First-principles data

compound; space group; system; theory; result
PdAgCu4Sn2; Pm, no. 6; neutral palladium on the silver site, 32-atom cell; r²SCAN; density of electronic states g(E) within roughly 0.4 eV on either side of the Fermi level 0.308 states/eV per atom
Au3SnSb2; Fmmm, no. 69; -; r2SCAN+SOC; density of electronic states g(E) within roughly 0.4 eV on either side of the Fermi level 0.398 states/eV per atom
WMoSSe3; P2/m, no. 10; sheet, 2 layers; MS1; VBM depth below vacuum 5.53 eV
YPt2Al(11-20) surface; R-3m, no. 166; 6.5 Å film; HSE06; workfunction 4.07 eV